titanium boride TiB2 (#191), V_B–C complex, C next to 3 B, including the vacancy's formation, C taken from diamond, removed B referred to the pure element / PBEsol on rescaled r²SCAN geometries (remark: not checked against measurements) / solution energy without ZPE correction 1.36 eV
vanadium silicide VSi2 (#180), V_Si–Br complex, Br next to 5 V and 9 Si, including the vacancy's formation, Br taken from HBr with release of H2, removed Si referred to the pure element / RPBE on rescaled r²SCAN geometries (remark: not checked against measurements) / solution energy without ZPE correction 4.19 eV / ZPE-corrected solution energy (ZPE from r2SCAN) 4.21 eV